Ge<sub>2</sub>Si (space group Imm2, No. 44), at 2 GPa by PET-MAD-S 1.6 (machine-learned potential) -> softest optical mode frequency at q = 0 (negative if unstable) 89.39 1/cm